According to vdW-DF3-opt2, Ag3Cu4 in Cm has an electronic density of states near the Fermi level (within about 0.2 eV) of 0.262 states/eV per atom. According to HSE12s, the (1 1 0) face of AlIrTaTc in #216 (13.1 Å film) has an electronic density of states near the Fermi level (within about 0.2 eV) of 0.264 states/eV per atom. At the WC level, a (001) film of Au6Cu5In (about 13 Å thick ({110} on the underlying cubic axes), with Ni for the outermost Au) shows an electronic density of states near the Fermi level (within about 0.2 eV) of 0.477 states/eV per atom. At the optPBE-vdW level, the (010) surface of Y2NiGe6 in Amm2 (7.9 Å film) (remark: doubtful) shows an electronic density of states near the Fermi level (within about 0.2 eV) of 0.425 states/eV per atom. According to DFT (PBEsol), Ta3MoSi2 in Fmm2 has an electronic density of states near the Fermi level (within about 0.2 eV) of 0.789 states/eV per atom, a Hill-averaged shear modulus GH of 113.3 GPa, an E_Hill of 292.4 GPa, a VRH Poisson's ratio of 0.291, a longitudinal sound velocity vl (polycrystalline) of 5.548 km s⁻¹ and an isotropic aggregate VS of 3.015 km s⁻¹. At the DFT (PBEsol) level, the (010) surface of Sc4NS in C2/m (10.0 Å film) shows an electronic density of states near the Fermi level (within about 0.2 eV) of 0.991 states/eV per atom. At the DFT (PBEsol) level, the (0 0 1) face of NiRh8 in #139 (7.5 Å film) shows an electronic density of states near the Fermi level (within about 0.2 eV) of 1.903 states/eV per atom. At the r2SCAN+SOC level, the (11-20) face of LuPPt in #187 (10.1 Å film) shows an electronic density of states near the Fermi level (within about 0.2 eV) of 0.306 states/eV per atom. At the DFT (r2SCAN) level, the (0 0 1) face of B3V in #12 (16.5 Å film) shows an electronic density of states near the Fermi level (within about 0.2 eV) of 0.360 states/eV per atom. According to DFT (PBEsol), the (1 0 0) face of GaLa3Zn2 in #65 (5.2 Å film) has an electronic density of states near the Fermi level (within about 0.2 eV) of 1.104 states/eV per atom. According to r2SCAN+SOC, the (1 0 0) face of LaSeSn in #139 (4.2 Å film) has an electronic density of states near the Fermi level (within about 0.2 eV) of 0.670 states/eV per atom. At the optB86b-vdW level, N3YZr2 in #139 shows an electronic density of states near the Fermi level (within about 0.2 eV) of 0.274 states/eV per atom.